According to r2SCAN, Sn2Si3C4Ge in P3m1 (+1% uniaxial strain along [11-20]) has a mean transverse strain of -0.189 %.

At the HSE12 level, hexagonal Sc3O in P6_3/mcm shows a density of states within about 0.2 eV of the Fermi level of 0.475 states/eV per atom.

At the PET-OMAD-S (machine-learned potential) level, β-TiCu3 ([100] axis strained uniaxially by -1%) shows a lowest optical phonon at the zone centre (negative if imaginary) of 103.6 cm⁻¹.

At the PET-OMat-S (machine-learned potential) level, trigonal Cu2Al3 in P-3m1 (constrained to the Ru2Al3 lattice) (remark: without LO-TO splitting) shows a highest zone-center phonon frequency of 311 cm⁻¹.

At the r2SCAN+D3(BJ)-ATM level, CuGaC4P2N2 in Cmm2 (remark: doubtful: it relaxed to a cell whose proportions differ from the given one's by over 8%) shows a formation energy of 0.65 eV per atom.

At the r2SCAN level, rhombohedral ordered In1.5Ga0.5Se3 in R3 shows a volume of 24.7 Å³ per atom.

At the r2SCAN level, SrCa2As2 in P-3m1 shows a mean electron effective mass of 0.71 electron masses.

According to LDA, cubic IrCu2Al in F-43m has a lowest optical phonon at the zone centre (negative if imaginary) of 147.7 cm⁻¹.

At the PBEsol level, triclinic Au2In2Te3Se in P1 shows a formation energy of -0.16 eV per atom.

According to HSE06, orthorhombic Ga2NSb in Pmc2_1 has a volume of 18.7 Å³ per atom.

According to vdW-DF, cubic SrPbFeBiO6 in F-43m (remark: not the ground state; doubtful: it includes the strain energy of another functional's geometry) has a formation energy of -1.58 eV per atom.

At the WC level, tetragonal MoRuAl in I4mm shows a resistivity times mean free path, ρλ (in the basal plane) of 11.79 10⁻¹⁶ Ω m² and a resistivity times mean free path, ρλ (along c) of 12.08 10⁻¹⁶ Ω m².